Crystal  Space group  System  Theory  Result
SbAsTe3  C2/m  Si substituting for Sb, 1 in 6  r2SCAN+D3(BJ)  theoretical gap between filled and empty levels 0.000 eV
Sn3Ge3Se4Te2  #8  I on the Te site (I_Te) (next to 4 Ge and 2 Sn), 1/6 substitution  LDA  theoretical gap between filled and empty levels 0.000 eV
SnSr2O4  #55  neutral Sn-site vacancy (V_Sn), 28-atom supercell  GW (G₀W₀@HSE06)  theoretical gap between filled and empty levels 2.530 eV
BiBaBO4  #2  neutral B-site vacancy (V_B), 28-atom supercell  PBEsol+D3(BJ)  theoretical gap between filled and empty levels 0.803 eV
Al6PAs5  #21  neutral P antisite on the Al site (P_Al) (next to 3 As and 1 P), 48-atom supercell  M06  theoretical gap between filled and empty levels 1.582 eV
CdTlCl3  #74  Hg on the Tl site (Hg_Tl), 1/6 substitution  DD-RSH-CAM  theoretical gap between filled and empty levels 2.200 eV; net spin moment of the cell 1 μB; largest spin moment on one atom 0.531 μB
1T-HfSe2  -  Ru on the Hf site (Ru_Hf), 11.1% Ru substitution  HISS  theoretical gap between filled and empty levels 0.818 eV; net spin moment of the cell 2 μB; largest spin moment on one atom 1.727 μB
HgCuAgGeSe4  #82  In on the Hg site (In_Hg), 1/4 substitution  vdW-DF3-opt1  theoretical gap between filled and empty levels 0.000 eV